Computed values

Q: What does SCAN give for TiMoS2Se2 (space group P3m1) (remark: doubtful: the average over energy may be far from the value at the Fermi level itself, and can even change the other way)?
A: The electronic density of states near the Fermi level (within about 0.4 eV) is 0.223 states/eV per atom.

Q: What does PBE give for the calcium zirconium iridium silicide CaZrIr6Si4 (space group P6/mmm)?
A: The electronic density of states near the Fermi level (within about 0.4 eV) is 0.355 states/eV per atom.

Q: What does PBE give for Ti6CN5 (space group P2/m) (+2.4% biaxial strain in the (001) plane, other dimensions held)?
A: The electronic density of states near the Fermi level (within about 0.4 eV) is 0.402 states/eV per atom.

Q: What does PBE give for rutile VO2 (ferromagnetic configuration)?
A: The electronic density of states near the Fermi level (within about 0.4 eV) is 0.544 states/eV per atom, the spin polarisation near the Fermi level is 85.33 % and the largest atomic spin magnetic moment is 1.051 Bohr magnetons.

Task: estimate the PBEsol result for Ni6AuCu2Sn3 intermetallic (space group Immm) (under biaxial strain of -2% in the (100) plane).
Answer: electronic density of states near the Fermi level (within about 0.4 eV) 0.531 states/eV per atom, strain energy per atom 8.983 meV/atom and average in-plane normal stress (+ tensile, − compressive) -5.528 GPa

Task: estimate the r2SCAN result for the tantalum molybdenum sulfide TaMo3S8 (space group P-6m2) (under biaxial strain of +4.5% in the (0001) plane).
Answer: electronic density of states near the Fermi level (within about 0.4 eV) 0.193 states/eV per atom

Task: estimate the PBEsol result for TaSi7C8 (space group R3m) (remark: doubtful).
Answer: electronic density of states near the Fermi level (within about 0.4 eV) 0.171 states/eV per atom

Q: What does optB86b-vdW give for the scandium cobalt germanide Sc3Co2Ge3 (space group Cmcm) ((001) biaxial strain, ε∥ = +2%, ε⊥ = 0)?
A: The electronic density of states near the Fermi level (within about 0.4 eV) is 0.716 states/eV per atom.

Task: estimate the PBEsol result for the hafnium nickel silicide Hf3Ni2Si3 (space group Cmcm) (under biaxial strain of -2% in the (001) plane).
Answer: electronic density of states near the Fermi level (within about 0.4 eV) 0.503 states/eV per atom, strain energy per atom 14.38 meV/atom and average in-plane normal stress (+ tensile, − compressive) -7.674 GPa

Q: What does r2SCAN give for the hafnium tantalum niobium nitride HfTa2NbN4 (space group P3m1) (ordering with P3m1 symmetry, 20% of pairs unlike)?
A: The electronic density of states near the Fermi level (within about 0.4 eV) is 0.218 states/eV per atom.

Task: estimate the PBEsol result for the titanium tantalum niobium boride Ti2TaNbB8 (space group Pmmm) (under biaxial strain of +3% in the (100) plane).
Answer: electronic density of states near the Fermi level (within about 0.4 eV) 0.271 states/eV per atom, strain energy per atom 30.04 meV/atom and average in-plane normal stress (+ tensile, − compressive) 17.60 GPa

Q: What does PBEsol give for the hafnium zirconium nitride Hf5ZrN6 (space group P-6m2) (under biaxial strain of -1% in the (0001) plane)?
A: The electronic density of states near the Fermi level (within about 0.4 eV) is 0.255 states/eV per atom, the strain energy per atom is 5.148 meV/atom and the average in-plane normal stress (+ tensile, − compressive) is -6.698 GPa.

Task: estimate the PBE+D3(BJ) result for Fe4AsPCl2 (space group P4mm) (alternating spin-up and spin-down (100) planes).
Answer: electronic density of states near the Fermi level (within about 0.4 eV) 0.857 states/eV per atom, spin polarisation near the Fermi level -5.57 %, largest atomic spin magnetic moment 1.982 Bohr magnetons and relative energy vs. the run started from ferromagnetic order 113.4 meV per Fe atom

Task: estimate the PBE result for Cr3Hf2ZrN6 (space group Amm2).
Answer: electronic density of states near the Fermi level (within about 0.4 eV) 0.321 states/eV per atom, spin polarisation near the Fermi level 3.63 % and largest atomic spin magnetic moment 2.188 Bohr magnetons

Q: What does PBE give for the zirconium titanium molybdenum silicide Zr2TiMoSi8 (space group P2) (+2% strain along the [100] axis, no transverse cell relaxation)?
A: The electronic density of states near the Fermi level (within about 0.4 eV) is 0.348 states/eV per atom, the strain energy per atom is 4.840 meV/atom and the uniaxial stress σ (positive in tension) is 5.118 GPa.

Task: estimate the r2SCAN result for TiTa2IrCo8 intermetallic (space group Cm).
Answer: electronic density of states near the Fermi level (within about 0.4 eV) 1.015 states/eV per atom

Task: estimate the r2SCAN result for the titanium zirconium niobium nitride Ti3ZrNb2N6 (space group P3m1) (external pressure of 4 GPa).
Answer: electronic density of states near the Fermi level (within about 0.4 eV) 0.413 states/eV per atom

Task: estimate the WC result for NaNbOH3 (space group P-1).
Answer: electronic density of states near the Fermi level (within about 0.4 eV) 0.168 states/eV per atom

Q: What does TPSS give for the barium magnesium platinum oxide BaMgPt6O8 (space group Pm-3) (remark: doubtful)?
A: The electronic density of states near the Fermi level (within about 0.4 eV) is 0.240 states/eV per atom.

Q: What does PBE+D3(BJ) give for Pt4SSe4Te3 (space group Cm) (under biaxial strain of +1.2% in the (001) plane)?
A: The electronic density of states near the Fermi level (within about 0.4 eV) is 0.319 states/eV per atom, the strain energy per atom is 2.546 meV/atom and the average in-plane normal stress (+ tensile, − compressive) is 1.603 GPa.

Q: What does AM05 give for Co2Al9 intermetallic (space group P21/c) (same cell size and shape as Ir2Al9)?
A: The electronic density of states near the Fermi level (within about 0.4 eV) is 0.304 states/eV per atom.

Q: What does PBE give for SnSi5C4Ge2 (space group P3m1) (under biaxial strain of -1.5% in the (10-10) plane)?
A: The electronic density of states near the Fermi level (within about 0.4 eV) is 0.144 states/eV per atom and the average in-plane normal stress (+ tensile, − compressive) is -4.287 GPa.

Q: What does r2SCAN give for TiZr2 intermetallic (space group P63/mmc)?
A: The electronic density of states near the Fermi level (within about 0.4 eV) is 1.269 states/eV per atom, the spin polarisation near the Fermi level is -8.92 % and the largest atomic spin magnetic moment is 1.201 Bohr magnetons.

Task: estimate the PBE+D3 result for the gallium telluride Ga3Te4 (space group Fd-3m).
Answer: electronic density of states near the Fermi level (within about 0.4 eV) 0.321 states/eV per atom